Calculated properties

With PET-OMat-S (machine-learned potential), we obtain for an Au_Sb center in gray antimony (Sb) (1 in 32) a substitution energy E_sub of 0.35 eV. Calculations on a Na_Pt center in pyrite-type platinum pernitride (1 in 8) with PET-OMat-S (machine-learned potential) yield a substitution energy E_sub of 1.21 eV. Calculations on a C_N center in Sr4N2HBr [R-3m] (1 in 8) with r2SCAN yield a substitution energy E_sub of 3.74 eV. With PBEsol+SOC, we obtain for a Pb_Si center in SrAuSi [P-6m2] (1 in 8) a substitution energy E_sub of 0.52 eV. With rVV10, we obtain for a Ge_Ga center in D03 Fe3Ga (1 in 8) (remark: doubtful: it includes the strain energy of another functional's geometry) a substitution energy E_sub of 0.08 eV. Calculations on a Hg_Al center (site 2 of 5) in NbWAl10 [P312] (1 in 40) with PBEsol yield a substitution energy E_sub of 1.54 eV. With HSE06+D3(BJ), we obtain for Zr substituting for Hf in HfS3 [P21/m] (1 in 12) (remark: doubtful: it includes the strain energy of another functional's geometry) a substitution energy E_sub of -0.13 eV. With PBEsol, we obtain for a Sb_Se center (next to 3 Cr and 1 Mn) in AgCr4MnSe8 [I-4m2] (1 in 16) a substitution energy E_sub of 1.54 eV. With LDA, we obtain for Mo substituting for Ta in ZrTaIr2Si2 [P21/m] (1 in 4) (remark: doubtful: it includes the strain energy of another functional's geometry) a substitution energy E_sub of 0.71 eV. With PBEsol, we obtain for a Pd_Cu center (site 2 of 4) in ordered Sr0.25Ca0.75Cu [P3m1] (1 in 16) a substitution energy E_sub of -0.99 eV. Calculations on Al substituting for Si in SrSi2 [P4332] (1 in 16) with PET-OMat-S+D3(BJ) (machine-learned potential) yield a substitution energy E_sub of 0.24 eV. With r2SCAN, we obtain for a Pd_Bi center in Y2BiO2 [I4/mmm] (1 in 5) a substitution energy E_sub of 1.01 eV. Calculations on a Si_As center (site 2 of 5) in Ga3Al3PAs5 [P1] (1 in 10) with r2SCAN yield a substitution energy E_sub of 2.23 eV. Calculations on a N_C center in Si4CGe3 [I-42m] (1 in 8) with PBEsol (remark: doubtful) yield a substitution energy E_sub of -0.55 eV. Calculations on a Cd_Ag center (next to 9 Ag and 5 Sc) in Sc2Ag3 [I4/mmm] (1 in 15) with HSE06 yield a substitution energy E_sub of 0.08 eV. With PET-OMAD-S (machine-learned potential), we obtain for a Hf_Zr center in Zr3Au3Cu2 [P-62m] (1 in 9) a substitution energy E_sub of 0.06 eV. Calculations on Ag substituting for Ru in CsCl-type RuSi [Pm-3m] (1 in 16) with PET-OMat-S (machine-learned potential) yield a substitution energy E_sub of 3.73 eV. Calculations on a W_Mo center (site 2 of 2) in V5Mo3 [P4/mmm] (1 in 12) with r2SCAN yield a substitution energy E_sub of 0.12 eV. With LDA, we obtain for Bi substituting for Se (site 3 of 3) in BaSe3 [Pc] (1 in 24) (remark: doubtful: it includes the strain energy of another functional's geometry) a substitution energy E_sub of 0.67 eV. Calculations on an In_Mo center in TaWMo2Se8 [Imm2] (1 in 4) with rVV10 yield a substitution energy E_sub of 3.90 eV. With PET-OMat-S (machine-learned potential), we obtain for a Te_S center (site 2 of 3) in BeZn5S3Se3 [Cm] (1 in 9) a substitution energy E_sub of 0.95 eV. With r2SCAN, we obtain for a Sr_Cd center in cadmium indate (CdIn2O4) [I4_1/amd] (1 in 4) a substitution energy E_sub of -3.42 eV. Calculations on a Mo_Sn center in Cu2HgSnTe4 [I-42m] (1 in 4) with r2SCAN (remark: doubtful) yield a substitution energy E_sub of 1.56 eV. Calculations on a Pd_Au center in AuCu2Zn [I4/mmm] (1 in 8) with r2SCAN+D3(BJ)-ATM yield a substitution energy E_sub of -0.43 eV.